Simulation summary

W [No. 229], uniaxial deformation normal to the (100) planes, Poisson effect suppressed
functional: r2SCAN meta-GGA
remark: past the first instability in r2SCAN
bond length d of the most stretched W–W pair at a tensile strain of 18%: 3.737 angstrom
bond length d of the most stretched W–W pair at a tensile strain of 21%: 3.832 angstrom
bond length d of the most stretched W–W pair at a tensile strain of 24%: 3.927 angstrom
bond length d of the most stretched W–W pair at a tensile strain of 27%: 4.022 angstrom
bond length d of the most stretched W–W pair at a tensile strain of 30%: 4.117 angstrom
bond length d of the most stretched W–W pair at a tensile strain of 33%: 4.212 angstrom